Computed values

N substituting for O (NO) in α-quartz germanium dioxide (net spin 2 μB at charge +1 and 1 μB at charge 0) was studied in DD-r2SCAN (remark: the same atoms are lower as another defect; such values missed their lab check), where its vertical emission energy if radiative (electron capture at charge +1) equals 3.29 eV, its vertical photoionization energy (electron release from charge 0) equals 6.68 eV, its vertical emission energy if radiative (hole capture at charge 0) equals 1.14 eV and its vertical photoionization energy (hole release from charge +1) equals 4.53 eV.

Within r2SCAN meta-GGA, an O vacancy occupied by a single H atom in amorphous In-Si-Zn-O (In:Si:Zn = 3:1:2) (charge +1, with H bonded to Zn at 1.72 Å, In at 2.04 Å, and 2.79 Å from the nearest O) (remark: a learned potential made the glass; this method's wavenumbers just missed their lab check) is found to have a highest harmonic wavenumber of H of 1378 cm-1 and a Bader charge of H of -0.48 e.

The Te-vacancy pair (TeAs–VGa) in ZB gallium arsenide (charge 0, spin 1, about C3v symmetry, nucleus: As with 4 Ga at 2.45 to 2.48 Å, 4.12 Å from the atom with the most spin, mean of 6 alike) was studied in PBEsol on HSE06 geometries (remark: the ground state is unsure; probably depends on the cell's size; the isotropic part lacks core polarization; in a test radical the isotropic part was over 25% off the all-electron value), where its isotropic ⁷⁵As hyperfine coupling a equals 5.55 MHz and its axial ⁷⁵As hyperfine coupling b (A∥ = a + 2b) equals 7.71 MHz.

Within r2SCAN meta-GGA, the recoil ejection of Si from the surface of a-Si3N4 with F and NH after structural rearrangement (kick along the outward normal to the Si atom, which has 4 Si-N bonds to the surface and lies 1.73 Å below the highest atom, 1.16 nm² cell at 0 K) (remark: a learned potential made the glass) is found to have a mean length of its Si-N bonds to the surface (before the kick) of 1.73 Å, a Bader charge of the kicked Si (before the kick) of 3.04 e and a mean Bader charge of the N bonded to it (before the kick) of -2.21 e.

Within LAK on r2SCAN geometries, an O atom (bonded to 1 In, 1 Ga and 1 Zn; 2.85 Å from the defect) at an O vacancy holding two H (charge +2; as one H on metal and a hydroxyl; the missing O was bonded to 2 In and 1 Ga; nearest metals Ga at 1.8 Å, In at 2.1 Å, In at 2.5 Å, Ga at 2.9 Å and Zn at 3.1 Å) in amorphous In-Ga-Zn oxide (In:Ga:Zn = 2:3:1) (remark: such values missed their lab check; a learned potential made the glass) is found to have a quadrupole coupling C_Q of ¹⁷O of 5.57 MHz.

In-O bond breaking in In(OH)2(H2O)-OZn(OH)(H2O)2 by aqueous HCl, as a cluster model of an oxide of In, Ga, Zn or Sn (IGZO, ITO and the like) (3 further explicit waters, etchant at 1 mol/L, its parts already together, a path on which the metal first binds the new group) was studied in PBE0-D3(BJ)/SMD//B3LYP-D4 (remark: this method missed its lab check; includes the metal's uptake of water; the metal may hold too few waters; forms with a further bridge, which can be much lower, were left out), where its Gibbs energy of the first transition state relative to the separated reactants (In-Cl forms, 25 °C) equals -31.9 kJ/mol, its Gibbs energy of the intermediate relative to the separated reactants (with the bond whole and a new group other than water on the metal, 25 °C) equals -75.3 kJ/mol and its Gibbs energy of the second transition state relative to the separated reactants (In-O breaks, 25 °C) equals -39.7 kJ/mol.

Within PBEsol on HSE06 geometries, C on O's site next to interstitial Li in β-Ga2O3 [C2/m] (charge 0, spin 1/2, on the O site with 4 Ga at a mean 2.01 Å, about C1 symmetry, nucleus: Ga with 3 O at 1.82 to 1.94 Å, 1 C at 1.92 Å and 1 Li at 2.33 Å, 1.92 Å from the atom with the most spin) (remark: this charge is never the stable one; the isotropic part lacks core polarization) is found to have an isotropic ⁶⁹Ga hyperfine coupling a of -124 MHz and an axial ⁶⁹Ga hyperfine coupling b (A∥ = a + 2b) of 3.92 MHz.

Sc on Hf's site next to interstitial H in HfZrO4 [Pc] (polar orthorhombic phase, Hf and Zr in alternate (001) planes, charge -2) was studied in r2SCAN meta-GGA (remark: such values missed their lab check), where its initial-state O 1s binding-energy shift from the perfect crystal (one atom 3.2 Å from the defect's centre, the lower in value of 2 sorts there) equals -0.54 eV, its initial-state O 1s binding-energy shift from the perfect crystal (one atom 3.2 Å from the defect's centre, the higher in value of 2 sorts there) equals -0.43 eV, its initial-state O 1s binding-energy shift from the perfect crystal (one atom 3.3 Å from the defect's centre) equals -0.44 eV, its initial-state O 1s binding-energy shift from the perfect crystal (one atom 3.4 Å from the defect's centre, the lower in value of 2 sorts there) equals -0.45 eV and its initial-state O 1s binding-energy shift from the perfect crystal (one atom 3.4 Å from the defect's centre, the higher in value of 2 sorts there) equals -0.11 eV.

An F atom (in F5W; bonded to W; one of 5 alike) of the adsorbed product of the step O-H* + WF6 → O-WF5* + HF on AlN(10-10) with one OH on each surface Al atom and one H on each surface N atom (coverage 1.08 per nm²) was studied in r2SCAN ΔSCF on r2SCAN+rVV10 geometries (remark: not checked against measurements; the surface is metastable, as it has a lower form; the product may have lower forms), where its core-level F 1s binding-energy shift (relative to F bonded to W in gaseous WF6) equals -2.47 eV, its initial-state part of the F 1s shift (relative to F bonded to W in gaseous WF6) equals -1.20 eV and its final-state (screening) part of the F 1s shift (relative to F bonded to W in gaseous WF6) equals -1.27 eV.

interstitial-type Zn defect near the boundary of non-crystalline Al2O3 on non-crystalline InGa3Zn2O8 (1.6 Å into the amorphous Al2O3 from interface 2, bonded to 4 O at charge +2) was studied in HSE06 hybrid DFT (remark: one site in one model), where its net spin moment (charge state +2) equals 0.00 μB, its length of the Zn atom's shortest bond, to O (charge state +2) equals 1.997 Å and its intrinsic atomic orbital (IAO) charge of the Zn atom (charge state +2) equals 1.56 e.

Within BEEF-vdW on rev-vdW-DF2 geometries, an ordered monolayer of the thiol C18H38S (R-SH → RS* + ½ H2, R = octadecyl) on bare Ti(0001) (3.85 molecules per nm², 2 per cell) (remark: not checked against measurements; r2SCAN+rVV10's magnetism here may be an artefact) is found to have a work function of the uncoated surface of 4.53 eV.

Within HISS, vanadium substituting for La in hexagonal lanthanum oxide [P-3m1] (net spin 1 μB at charge +1 and 2 μB at charge 0) (remark: the host also self-traps holes; such barriers missed their lab check, and real ones can be far lower) is found to have a Marcus capture barrier (hole capture at charge 0) of 0.42 eV.

the Ta(CH3)4I···Al(CH3)2I product complex formed by gas-phase ligand exchange between Ta(CH3)3I2 and Al(CH3)3 (singlet) was studied in ωB97X-D3(BJ), where its entropy at 298 K and 1 bar relative to the separated reactants equals -198.1 J/(mol K), its I-Al distance (additional bond between the two reactants) equals 2.62 Å, its I-Al Mayer bond order (additional bond between the two reactants) equals 0.64 and its total Hirshfeld charge on the first reactant's atoms equals 0.15 e.

the dissociation of adsorbed N2O into adsorbed N2 and O on CH2CHCH2-precovered Mo(110) (2.7 CH2CHCH2 per nm²) (1.12 nm² cell) was studied in harmonic transition-state theory on rev-vdW-DF2 (remark: this method missed its lab check on clean surfaces' barriers; an adsorbed state may be short-lived; it may split as it lands), where its log10 of the forward rate constant in s⁻¹ (200 °C) equals 12.8, its log10 of the forward rate constant in s⁻¹ (300 °C) equals 12.8 and its log10 of the forward rate constant in s⁻¹ (400 °C) equals 12.8.

Within r2SCAN ΔSCF on r2SCAN+rVV10 geometries, an O atom (bonded to C and Hf; one of 3 alike) of intact adsorbed Hf(OEt)4 on non-crystalline Al2O3 carrying 7.2 OH per nm² of surface (coverage 0.45 per nm²) (remark: not checked against measurements; one small patch, and a learned potential made the glass; the surface is metastable, as it has a lower form; a bond of the surface opens) is found to have a core-level O 1s binding-energy shift (relative to O bonded to C and Hf in gaseous Hf(OEt)4, a mean over 4 such atoms) of -1.23 eV, an initial-state part of the O 1s shift (relative to O bonded to C and Hf in gaseous Hf(OEt)4, a mean over 4 such atoms) of -0.40 eV and a final-state (screening) part of the O 1s shift (relative to O bonded to C and Hf in gaseous Hf(OEt)4, a mean over 4 such atoms) of -0.83 eV.

H* on Ru(10-15) precovered with 2.4 PhEt/nm² (1.69 nm² cell, PhEt: ethylbenzene) was studied in RPBE//rev-vdW-DF2 (remark: the same calculation in rev-vdW-DF2 missed its lab check on clean surfaces; the clean surface's cell may differ in width), where its change in adsorption energy from the clean surface (positive if weaker) equals -0.16 eV.

A neutral C atom on Si's site in clean Si(001)-2×1, strained by +3.0% in its plane (2.51 nm² cell) was studied in r2SCAN+rVV10 (remark: a bare dimer is flat rather than buckled in some state; its k-points omit Γ, so the gap may be too wide; on this stretched face a flat dimer may be lower), where its highest occupied level of the slab (with C in the sixth atomic layer, relative to vacuum) equals -5.19 eV, its lowest unoccupied level of the slab (with C in the sixth atomic layer, relative to vacuum) equals -4.91 eV, its highest occupied level of the slab (with C in the ninth atomic layer, relative to vacuum) equals -5.19 eV and its lowest unoccupied level of the slab (with C in the ninth atomic layer, relative to vacuum) equals -4.91 eV.

Within HSE06 ΔSCF on r2SCAN+rVV10 geometries, a C atom (in C3H10NOSn; bonded to 3 H and N; one of 2 alike) of the adsorbed product of the step O-SnMe(NMe2)2* + H2O → O-SnMe(NMe2)(OH)* + HNMe2 (earlier: SnMe(NMe2)3 binds at O-H and loses NMe2 as HNMe2) on hydroxylated wurtzite ZnO(0001) (5.6 bridging OH/nm²) (coverage 0.92 per nm²) (remark: its lab check passed, but had no case like this; the slab has an unscreened polarization field; the slab's own field lowers the top's lines by roughly 0.2 eV against the substrate's; the product may have lower forms) is found to have a core-level C 1s binding energy (from the vacuum level of the adsorbate-free surface, calibrated to one measured line) of 288.98 eV.

Within CCSD(T)//ωB97X-D3(BJ), the gas-phase ligand-exchange reaction RhF6 + In(CH3)3 → Rh(CH3)F5 + In(CH3)2F (remark: not checked against measurements; a large T1 diagnostic; a species has a lower, rearranged form; a species is a high-lying quartet, not what would really form) is found to have a reaction enthalpy at 298 K of -202.4 kJ/mol.

Within r2SCAN meta-GGA, a Ga atom (bonded to 4 O; 3.40 Å from the defect) at an O vacancy (charge 0; the missing O was bonded to 1 Ga and 2 Zn; nearest metals Ga at 1.4 Å, Zn at 1.5 Å, Zn at 1.8 Å, Ga at 3.3 Å and Ga at 3.4 Å) in amorphous ternary oxide containing gallium and zinc in a mole ratio of 1 to 1 (remark: not checked against measurements; a learned potential made the glass; with the core hole its sign may differ) is found to have an initial-state Ga 1s binding-energy shift (relative to its element's mean in the defect-free film) of 0.12 eV and an initial-state Ga 1s binding-energy shift (relative to the same atom without the defect) of 0.02 eV.

The removal of one surface atom as SrCl2(g) on tetragonal SrTiO3(001) with TiO2 termination, initially bare, after uptake of 14.9 HCl/nm² (1.21 nm² cell) was studied in r2SCAN+rVV10 (remark: not checked against measurements; a rebuilt layer, which a real surface needn't reach; an upper bound), where its removal energy (at the easiest site found, with any ligands taken from the surface) equals 4.61 eV.

Within r2SCAN+rVV10, polar orthorhombic (Pca21) ZrO2 with Tm on 12.5% of the cation sites and compensating vacancies on 3.12% of the O sites (stress-free, one quasi-random Zr28Tm4O62 cell, uniform polarization reversal through the tetragonal structure) (remark: not checked against measurements; the reversed state isn't stable) is found to have a barrier to reach the tetragonal phase of 7.5 meV per formula unit.

molybdenum at the Σ3 (111)[1-10] symmetric tilt grain boundary in fcc rhodium (substituting for Rh on the boundary plane, one solute atom per 0.75 nm²) was studied in r2SCAN meta-GGA (remark: this method missed its lab check), where its segregation energy from a substitutional site in bulk Rh (negative if bound) equals -0.04 eV.

A Zn atom (bonded to 4 O; 2.95 Å from the defect) at interstitial H (charge +1; as a hydroxyl; nearest metals Zn at 2.4 Å, Zn at 2.5 Å, Zn at 2.5 Å, In at 2.8 Å and Zn at 2.9 Å) in amorphous ternary oxide containing indium and zinc in a mole ratio of 2 to 1 was studied in LAK on r2SCAN geometries (remark: such values missed their lab check; a learned potential made the glass), where its quadrupole coupling C_Q of ⁶⁷Zn equals 26.5 MHz.